DFT results

Compound & Symmetry & Functional & Shear modulus [GPa] & Young's modulus [GPa] \\
\hline
Hf4N3 & C2/m & DFT (r2SCAN) & 124 & 317 \\
O$_{5}$SrV$_{2}$ & Pmmn & DFT (r2SCAN) & 46 & 113 \\
F$_{3}$TlZn & Pm$\bar{3}$m & DFT (r2SCAN) & 35 & 92 \\
In$_{3}$Nd$_{2}$Rh$_{4}$ & C2/m & DFT (r2SCAN) & 32 & 89 \\
Ba$_{3}$CoO$_{9}$Sb$_{2}$ & P6$_{3}$/mmc & r2SCAN+U & 46 & 123 \\
ordered InAs$_{0.75}$P$_{0.25}$ & P$\bar{4}$3m & r2SCAN+rVV10 & 30 & 77 \\
In$_{2}$Li$_{2}$Sc & R$\bar{3}$m & DFT (r2SCAN) & 18 & 47 \\
Na$_{2}$O$_{3}$Re & P2$_{1}$/m & r2SCAN+rVV10 & 82 & 202 \\
Hf2Te & P4/nmm & r2SCAN+rVV10 & 39 & 93 \\
Ge$_{2}$LiP$_{3}$ & Cmc2$_{1}$ & DFT (r2SCAN) & 34 & 86 \\
BiPtZn & F$\bar{4}$3m & DFT (r2SCAN) & 23 & 64 \\
Y3Mg2Pd3 & P63/mcm & DFT (r2SCAN) & 24 & 64 \\
Pb$_{31}$Se$_{32}$V & Pm$\bar{3}$m & DFT-LDA & 29 & 75 \\
TiCrB4 & P6/mmm & DFT (r2SCAN) & 221 & 511 \\
HfO$_{6}$Pb$_{2}$Zr & R3 & DFT (r2SCAN) & 59 & 145 \\
Ag$_{2}$GeHgSe$_{3}$Te & P1 & DFT (r2SCAN) & 12 & 29 \\
Cu$_{2}$RbSb$_{2}$ & C2/m & r2SCAN+rVV10 & 20 & 50 \\
Zr3Fe4Si4 & Immm & r2SCAN+rVV10 & 99 & 244 \\
Lu$_{3}$NbO$_{7}$ & C222$_{1}$ & DFT (r2SCAN) & 86 & 218 \\
AgCa$_{2}$Si$_{3}$ & Fmmm & DFT (r2SCAN) & 49 & 119 \\
GeNiSb & Pbca & DFT (r2SCAN) & 67 & 166 \\
Au$_{2}$La$_{4}$O & Cmce & r2SCAN+rVV10 & 21 & 57 \\
AgBS$_{2}$ & I$\bar{4}$2d & DFT (r2SCAN) & 27 & 73 \\
La2SiAs & Cmcm & r2SCAN+rVV10 & 39 & 97 \\